Q: What does HSE12 give for the (001) ordered In₀.₆Ga₀.₄Te surface (I4/mmm, tetragonal) (film thickness 15.0 Å)?
A: The electron work function is 4.6 eV.

Q: What does DFT-PBEsol give for the (010) surface of Ta5Ru (Cmmm) (13.7 Å film)?
A: The electron work function is 4.8 eV.

Task: estimate the DFT-r2SCAN result for the (100) Zr₂TiGa₂ surface (P4/mbm, tetragonal) (film thickness 10.5 Å).
Answer: electron work function 3.8 eV

Task: estimate the r²SCAN+rVV10 result for the (010) La₃NiSi₃ surface (Imm2, orthorhombic) (film thickness 4.3 Å).
Answer: electron work function 3.0 eV

Q: What does AM05 give for the (110) Ni₂MnIn surface (Fm3̄m, cubic) (film thickness 6.3 Å)?
A: The electron work function is 4.3 eV.

Q: What does DFT-r2SCAN give for a two-dimensional crystal of TaS₂?
A: The electron work function is 5.1 eV.

Q: What does r²SCAN+SOC give for the (110) HgSb₂ surface (I4₁/amd, tetragonal) (film thickness 10.3 Å)?
A: The electron work function is 4.5 eV.

Task: estimate the DFT-PBEsol result for the (0001) surface of ZrTi6Ge4 (R-3m) (14.0 Å film).
Answer: electron work function 4.7 eV

Task: estimate the HISS result for a slab cut parallel to the (100) plane of V₄N₃ (around 8 angstroms thick, outermost vanadium swapped out for niobium) (remark: doubtful: this k-mesh is coarse for a metal).
Answer: electron work function 3.8 eV

Task: estimate the DFT (LDA) result for the (110) FePdNi₄ surface (C2/m, monoclinic) (film thickness 12.8 Å).
Answer: electron work function 4.6 eV

Task: estimate the DFT-PBEsol result for the (100) Pd₃InSn surface (C2/m, monoclinic) (film thickness 14.6 Å).
Answer: electron work function 4.3 eV

Q: What does DFT-HSE06 give for the (001) surface of TaPd3 (P21/m) (9.0 Å film)?
A: The electron work function is 4.7 eV.